DFT results

## Al₂O₃/GaN(0001) stack, O atom (bonded to 2 Al at 1.71 to 1.73 Å with an angle of 140°; 1.5 Å into the amorphous Al2O3 from the interface at the N face (000-1) of GaN) in a stack
r2SCAN ΔSCF on HSE06 geometries results
remark: atoms' shifts narrowly missed their lab check; one small model of the interface; the glass has partly ordered
core-level O 1s binding-energy shift (relative to the mean line inside the amorphous Al2O3): -1.48 eV

## amorphous Al2O3 on amorphous InGaZnO4, O atom (bonded to 1 H at 0.99 Å, 2 Zn at 2.03 to 2.06 Å and 1 In at 2.23 Å; bonded to the added H; 3.0 Å into the amorphous InGaZnO4 from the interface) at interstitial H (charge +1; 2.2 Å into the amorphous InGaZnO4 from the interface) in a stack
r2SCAN ΔSCF on HSE06 geometries results
remark: atoms' shifts narrowly missed their lab check; one small model of the interface; includes a wider rearrangement of the stack
core-level O 1s binding-energy shift (relative to the same atom without the defect): 1.46 eV

## Ti in place of Al at the 180° domain wall on (10-10) in wurtzite AlN, the zigzag inversion boundary IDB*, charge +1, one defect per 93 Å² of wall, wall moving held flat
LDA on r2SCAN+rVV10 geometries results
remark: not checked against measurements; uncorrected for its images' field, which can attract the wall
barrier for the wall to step through the defect (easier direction): 2.692 eV
barrier for the wall to step through the defect (harder direction): 2.719 eV
highest overall climb for the wall to pass the defect (easier direction): 3.048 eV
highest overall climb for the wall to pass the defect (harder direction): 3.092 eV

## clean TiN (100) facet, reaction MoCl5 → MoCl4* + Cl* at a full inhibitor layer of CF3COOH (bound by CF3COOH → C2O2F3* + ½ H2; 5.6 per nm²), less one molecule per cell,, 1.78 nm² surface unit cell
rev-vdW-DF2//r2SCAN+rVV10 results
remark: not checked against measurements
transition-state energy (relative to the separated reactants): -0.78 eV
shift of the transition-state energy by the inhibitor (inhibited less uninhibited surface, each at its best site): 4.05 eV
reaction energy (from the separated reactants to the adsorbed products): -0.85 eV

## amorphous InGaZnO₄ quenched at 270 K/ps, O atom (bonded to 1 In, 1 Ga and 2 Zn; 3.98 Å from the defect) at interstitial H (charge +1; as a hydroxyl; nearest metals Zn at 2.4 Å, Zn at 2.6 Å, In at 2.7 Å, Ga at 3.0 Å and In at 3.0 Å)
LAK on r2SCAN geometries results
remark: such values missed their lab check; a learned potential made the glass; includes a lasting rearrangement of the glass
quadrupole coupling C_Q of ¹⁷O: 3.71 MHz

## amorphous HfO₂ (6.7 F nm⁻²), reaction Hf* + 4 F* + PMe3(g) → Hf vacancy + HfF4(PMe3)(g) at a top Hf atom (originally bonded to 5 F and 1 O), surface unit cell of 1.19 nm²
ωB97M-V//r2SCAN+rVV10 results
remark: not checked against measurements; one patch of a glass that a learned potential made; the surface is metastable, as it has a lower form
overall reaction energy per atom removed: 3.56 eV

## Ir(111) with Sn in a quarter of its top layer
RPBE results
remark: the added element's arrangement is assumed
work function: 4.55 eV

## Si(111), with one H on each top Si atom, etch step (*Si)SiH2Cl + HCl(g) → *SiH + SiH2Cl2(g) (HCl breaking the last Si-Si back bond), 1.15 nm² cell
r2SCAN+rVV10 results
Si-Cl distance at the transition state (a bond that the reaction forms): 2.66 Å
Si-H distance at the transition state (a bond that the reaction forms): 1.76 Å
Cl-H distance at the transition state (a bond that the reaction breaks): 1.78 Å
Si-Si distance at the transition state (a bond that the reaction breaks): 2.59 Å
lower bound on the transition state's imaginary frequency: 661 cm-1

## amorphous InGaO_x (In/Ga = 1/5), O vacancy holding one H (charge 0; as H on metal; the missing O was bonded to 3 Ga; nearest metals Ga at 1.8 Å, Ga at 1.9 Å, Ga at 2.2 Å, Ga at 3.3 Å and In at 3.9 Å)
HSE06 on r2SCAN geometries results
remark: not checked against measurements; a learned potential made the glass; the structure isn't a minimum in HSE06; this form is never the stable one in HSE06
standard deviation of the whole ESR pattern from In, Ga and H hyperfine splittings: 580.7 mT
standard deviation of the whole ESR pattern from In, Ga and H hyperfine splittings (without the nucleus that adds most): 12.8 mT
participation ratio of the spin (as a share of a cell of about 180 atoms): 0.027

## a-SiO₂ slab with 4.1 surface OH per nm², reaction [C4H10O2Si]H* + Ru(EtCp)2 → [C4H10O2Si]Ru(EtCp)* + EtCpH (Ru(EtCp)2 = bis(ethylcyclopentadienyl)ruthenium) at a full inhibitor layer of butyltrihydroxysilane (bound by Si(nBu)(OH)3 + H* → SiC4H11O2* + H2O; 2.8 per nm²), less one molecule per cell,, supercell area 1.45 nm², p_gas = 10 Pa
transition-state theory on optB88-vdW//r2SCAN+rVV10 results
remark: not checked against measurements; an unconfirmed saddle; one patch of a glass that a learned potential made; the slab has a lower form; with estimated vibrations
log10 of the rate constant of the reaction from the adsorbed state in s⁻¹ (250 °C): -8.3

## free-standing slab model of the anatase (I41/amd) TiO₂ (001) surface containing 6 cation layers, 2×2 cell, with 1 × (3 O replaced by 2 N) on each face per 57 Å² cell
r2SCAN+rVV10 results
remark: not checked against measurements
effective coordination number in cation layer 1 (counted from the surface, mean of both faces): 4.1
effective coordination number in cation layer 2 (counted from the surface, mean of both faces): 5.7
effective coordination number in cation layer 3 (counted from the surface, mean of both faces): 6.0

## amorphous Al₂O₃ surface with OH at an areal density of 7.2 nm⁻², Si atom (bonded to 2 H and 2 N) of intact adsorbed SiH2(NMe2)2, θ = 0.90 nm⁻²
r2SCAN ΔSCF on r2SCAN+rVV10 geometries results
remark: not checked against measurements; one small patch, and a learned potential made the glass; the surface is metastable, as it has a lower form
core-level Si 2p3/2 binding-energy shift (relative to Si bonded to 2 H and 2 N in gaseous SiH2(NMe2)2): 0.43 eV
initial-state part of the Si 2p3/2 shift (relative to Si bonded to 2 H and 2 N in gaseous SiH2(NMe2)2): 1.38 eV
final-state (screening) part of the Si 2p3/2 shift (relative to Si bonded to 2 H and 2 N in gaseous SiH2(NMe2)2): -0.95 eV

## gaseous (3-aminopropyl)triethoxysilane (APTES), C atom (bonded to 2 H, C and Si), isolated, in vacuum
PBEsol ΔSCF on r2SCAN+rVV10 geometries results
core-level C 1s binding energy (from the vacuum level, calibrated to one measured line): 289.57 eV
core-level C 1s binding-energy shift (relative to C bonded to 4 H in gaseous CH4): -1.27 eV

## ZrCl4 adsorbed on hydroxylated β-Ga2O3(010), with 5.8 terminal OH and 5.8 bridging OH per nm², coverage 0.73 per nm², reacted: split into ZrCl3 (on Ga and O) and Cl (on Ga), 1 Zr-Cl bond opened
r2SCAN+rVV10 results
remark: not checked against measurements; other products may be lower
reactive adsorption energy from the gas (negative if exothermic): -2.57 eV

## hydrogen at the Σ3 (111)[1-10] symmetric tilt grain boundary in fcc rhodium, 1 solute atom per 0.75 nm²
DFT-r2SCAN results
remark: only its sign was checked against measurements; the host has moments that may be an artifact
Rice-Wang change in the work of separation per solute atom (negative if embrittling) (solute at its most stable site on either fracture surface): -0.87 eV
change in the work of separation per area (solute at its most stable site on either fracture surface): -0.19 J/m²

## gaseous GeF2I2, name: difluorodiiodogermane
ωB97M-V without VV10//ωB97X-D3(BJ) results
remark: not checked against measurements
mean static electronic polarizability: 14.5 Å³

## dissociative electron capture by IBr to give I + Br⁻ in the gas phase
PBE0-D3(BJ)//ωB97X-D3(BJ) results
remark: not checked against measurements
thermochemical threshold energy at 0 K: -1.47 eV

## gas-phase reaction AsH2(SiH3) → AsH2 + SiH3
ωB97M-V//PBE0-D3(BJ) results
bond dissociation enthalpy at 298 K: 271.5 kJ/mol
Gibbs energy of reaction at 298 K and 1 bar: 227 kJ/mol
Gibbs energy of reaction at 500 K and 1 bar: 197 kJ/mol
Gibbs energy of reaction at 700 K and 1 bar: 168 kJ/mol

## the gas-phase oxidative addition Rh(CH2CHCH2)(CO) + HCl → RhH(CH2CHCH2)Cl(CO)
PW6B95-D3(BJ)//ωB97X-D3(BJ) results
remark: the same calculation in ωB97M-V missed its lab check on transition metals' reaction enthalpies
reaction enthalpy at 298 K: -91.4 kJ/mol

## surface step CH₂NCH(ads) → CH₂N(ads) + CH(ads) on CsCl-structured RuSi(110) with mixed Ru/Si termination
harmonic transition-state theory on r2SCAN+rVV10//rev-vdW-DF2 results
remark: the same calculation in rev-vdW-DF2 missed its lab check on barriers
log10 of the forward rate constant in s⁻¹ (200 °C): 2.6
log10 of the forward rate constant in s⁻¹ (300 °C): 4.3
log10 of the forward rate constant in s⁻¹ (400 °C): 5.6
log10 of the backward rate constant in s⁻¹ (300 °C, per site at unit coverages): -0.9

## elementary step CCHCCHO* + * → CCHCCO* + H* on Ru(10-11)
optB88-vdW//rev-vdW-DF2 results
remark: the same calculation in rev-vdW-DF2 missed its lab check
activation barrier from the adsorbed reactant: 0.71 eV

## uncovered (111) face of aluminum, reacted HCl (split into Cl (on Al) and H (on Al)), θ = 0.91 nm⁻²
r2SCAN on r2SCAN+rVV10 geometries results
remark: other products may be lower
work function with the adsorbate: 4.76 eV

## 2H-MoS2 (P63/mmc), Gd on Mo's site
DFT-HSE06 results
distance from the Gd atom to its nearest neighbour, S (charge -1): 2.59 Å
displacement of the Gd atom from the lattice site (charge -1): 0.02 Å
distance from the Gd atom to its nearest neighbour, S (charge -2): 2.59 Å
displacement of the Gd atom from the lattice site (charge -2): 0.02 Å

## clean β-Si₃N₄(0001) slab, band of the antisymmetric C-H stretch of CH2 bonded to C and N (one mode per cell) at the reacting site after the step Hf(NEtMe)4 → Hf(NEtMe)3* + NEtMe*, 1.5 nm² supercell
r2SCAN+rVV10 results
remark: not checked against measurements; the product may have lower forms
infrared intensity (per cell, field normal to the surface): 18 km/mol

## As atom with a dangling bond and two back bonds to Ga near the boundary between Al₂O₃ and As-terminated (001) GaAs, 0.7 Å below the upper Al₂O₃/As-terminated GaAs(001) interface (interface 1), in the GaAs
HISS results
remark: one site in one model; a metastable level in HSE06; the same calculation in HSE06 failed its lab check on Si and SiC
transition level above valence band of GaAs (+1/0): 1.21 eV
transition level above valence band of GaAs (0/-1): 0.85 eV

## Σ29 (520)[001] symmetric tilt grain boundary in CsCl-type RuAl
r2SCAN + Landauer transport results
remark: this method missed its lab check on pure metals' clean boundaries; a lower structure may exist
specific resistance: 2.38 fΩ m²
mean electron reflection probability: 75.9 %
Landauer conductance per area: 0.3185 ×10¹⁵ S/m²

## hydroxylated rutile SnO2(110), with 4.7 terminal OH and 4.7 bridging OH per nm², after adsorbing 1.6 HF per nm², reaction HF(g) → HF(surface, split or whole), surface unit cell of 1.29 nm²
RPBE//r2SCAN+rVV10 results
remark: not checked against measurements; sensitive to the slab's thickness
mean reaction energy (from zero up to this coverage): -0.67 eV
mean reaction energy (from 0.8 per nm² up to this coverage): -0.76 eV

## slab model of the orthorhombic Pca21 ZrO₂ (100) surface (free-standing, 6 cation layers), 26 Å² surface cell with 1 O chemisorbed on each side in a peroxide configuration, polar along [001]
one-shot HSE06 on r2SCAN+rVV10 orbitals and geometries results
remark: not checked against measurements
energy of the crystal that it was cut from relative to the bulk monoclinic (P21/c) phase: 62.4 meV per cation

## clean (110)-oriented GaAs surface, Cl atom (in ClH2Si; bonded to Si) of reacted SiH2Cl2 (split into ClH2Si (on As) and Cl (on Ga)), θ = 0.74 nm⁻²
PBEsol ΔSCF on r2SCAN+rVV10 geometries results
remark: not checked against measurements; other products may be lower
core-level Cl 2p3/2 binding-energy shift (relative to Cl bonded to Si in gaseous SiH2Cl2): -1.68 eV

## gaseous AlC6H16NO, the monomer of Al2(dmae)2(Me)4, from the crystal with space group Pccn, 4 formula units per primitive cell, hypothetical packing copied from the In analogue
rev-vdW-DF2 results
dipole moment: 5.10 D
lowest harmonic wavenumber: 56 cm-1

## the reaction AlH(CH3)2Br* → AlH(CH3)Br* + CH3* on Al-terminated γ-TiAl(110)
rev-vdW-DF2 results
remark: this method missed its lab check; a bond is so stretched that an adsorbate may be little more than its pieces; further bonds break past the saddle
activation barrier from the adsorbed reactant: 0.31 eV

## adsorbed BH on the (111) surface of platinum, 1.29 nm² surface supercell
RPBE//rev-vdW-DF2 results
remark: the surface itself rearranges
mean formation energy per adsorbate (17.1 per nm², against BH3(g) and H2(g)): -1.12 eV